{"compound": "α-cristobalite SiO2(101) with 4.9 single silanols per nm²", "system": "band of the rock of CH3 bonded to C (the lower in wavenumber of 2 such; 4 modes per cell) at the reacting site after the step O-H* + Ru(EtCp)(dmpd) → O-Ru(dmpd)* + EtCpH (dmpd = 2,4-dimethylpentadienyl), 1.6 nm² cell", "method": "PBEsol", "remark": "not checked against measurements; the product may have lower forms", "out-of-plane IR intensity per cell [km/mol]": 25}
{"compound": "otherwise H-terminated Si(110)", "system": "band of the Si-H stretch of SiH2 bonded to C and Ge (2 modes per cell) at the reacting site after the step SiH3CH3(g) → SiH2CH3* + H* (at two bonded surface atoms (bare Ge and bare Ge)), 1.3 nm² cell", "method": "rev-vdW-DF2", "remark": "not checked against measurements; the product may have lower forms", "out-of-plane IR intensity per cell [km/mol]": 4.0}